a-InGaZnO<sub>4</sub> at a low density of 5.53 g/cm³, O atom (bonded to 2 In, 1 Ga and 1 Zn; 3.59 Å from the defect) at an O vacancy (charge +2; the missing O was bonded to 2 In and 1 Zn; nearest metals Zn at 2.8 Å, In at 2.9 Å, Zn at 3.2 Å, In at 3.3 Å and Ga at 3.6 Å); r²SCAN (remark: such values missed their lab check; a learned potential made the glass); C_Q(¹⁷O) -2.67 MHz; EFG asymmetry parameter η 0.76